Computed values

According to DFT-r2SCAN, Ca₂Ni₇P₄ in Pmn2₁, #31 has an interband ε_2 at 0.5 eV of 76, an interband ε_2 at 0.75 eV of 47, an interband ε_2 at 1 eV of 33, an interband ε_2 at 1.25 eV of 26, an interband ε_2 at 1.5 eV of 22 and an interband ε_2 at 2 eV of 15.

At the r²SCAN+U+rVV10 level, C4H8CrO5 in C2/c shows a magnetization M of 0.00 μB per atom.

According to DFT-r2SCAN, Ba₂Ir₂Si₂B in C2/m, #12 has a σ_abs/V for a small spherical nanoparticle in water at λ = 400–700 nm of 16 μm²/μm³ and a σ_abs/V for a small spherical nanoparticle in water at λ = 700–1350 nm of 8.6 μm²/μm³.

According to r²SCAN+U+rVV10, PaTiCl6 in C2/m has an opposite-spin valence band edge below the VBM of 2.97 eV and a width of the fully spin-polarized energy window above the CBM of 0.47 eV.